Crystal & Space group & Method & Gravimetric heat capacity at constant volume (298 K) [J/g·K] \\
\hline
CdZnGe$_{2}$As$_{4}$ & I$\bar{4}$ & DFT-r2SCAN & 0.301 \\
aluminum(III) oxide & C2/m & DFT-r2SCAN & 0.779 \\
CdBeTe$_{2}$ & Cm & r²SCAN+rVV10 & 0.242 \\
Zn$_{2}$SnSe$_{4}$ & I$\bar{4}$2m & r²SCAN+rVV10 & 0.294 \\
sternbergite (AgFe$_{2}$S$_{3}$) & - & DFT-r2SCAN & 0.428 \\
C$_{6}$H$_{12}$MnN$_{8}$O$_{2}$ & C2/c & r²SCAN+rVV10 & 1.12 \\
Sc$_{3}$RhO$_{6}$ & R$\bar{3}$ & DFT-r2SCAN & 0.560 \\
Mg$_{14}$ZnMnO$_{16}$ & Pmmm & r²SCAN+U & 0.838 \\
TbRhO$_{3}$ & Pnma & DFT-r2SCAN & 0.312 \\
RbAu$_{3}$Se$_{2}$ & P$\bar{3}$m1 & r²SCAN+rVV10 & 0.174 \\
Ag$_{5}$CuF$_{8}$ & I$\bar{4}$ & DFT-r2SCAN & 0.426 \\
Co1 Fe1 Ge2 O6 & C2/c & r²SCAN+U & 0.521 \\
MgZnSeS & R3m & DFT-r2SCAN & 0.453 \\
Mg$_{2}$NiO$_{4}$ & Imma & r²SCAN+U & 0.711 \\
Ba$_{2}$MgAsP & Cmc2$_{1}$ & r²SCAN+rVV10 & 0.293 \\
Er$_{3}$CuGeS$_{7}$ & P6$_{3}$ & DFT-r2SCAN & 0.315 \\
CrO(OH) & Pmn21 & r²SCAN+U & 0.646 \\
Ag$_{2}$Mg$_{2}$TeO$_{6}$ & C2/m & DFT-r2SCAN & 0.426 \\
melilite-type Ba$_{2}$MnGe$_{2}$O$_{7}$ & - & r²SCAN+U & 0.401 \\
alpha-zinc(II) chloride & - & r²SCAN+rVV10 & 0.509 \\
chalcopyrite AgGaSe2 & I-42d & DFT-r2SCAN & 0.284 \\
Lu2Cu(SO4)2(TeO3)2 & P-1 & DFT-r2SCAN & 0.386 \\
Ca$_{2}$Pd$_{3}$O$_{8}$ & C2/m & DFT-r2SCAN & 0.459 \\
Ca$_{4}$N$_{2}$S & Cmcm & DFT-r2SCAN & 0.695 \\
Mn$_{2}$CrV$_{3}$(PO$_{4}$)$_{6}$ & P1 & r²SCAN+U & 0.663 \\
Nd$_{2}$Cu$_{2}$O$_{5}$ & Pbam & DFT-r2SCAN & 0.376 \\
Rb$_{2}$CrF$_{6}$ & Fm$\bar{3}$m & r²SCAN+U & 0.571 \\
Cd4TeSe2S & I-42m & r²SCAN+rVV10 & 0.249 \\
CaZnAsF & P4/nmm & DFT-r2SCAN & 0.465 \\
Sr$_{5}$SeS$_{4}$ & C2/m & r²SCAN+rVV10 & 0.367 \\
lanthanum oxyselenide & P$\bar{3}$m1 & DFT-r2SCAN & 0.288 \\
C$_{8}$H$_{12}$FeK$_{2}$N$_{12}$ & R$\bar{3}$ & r²SCAN+rVV10 & 1.12 \\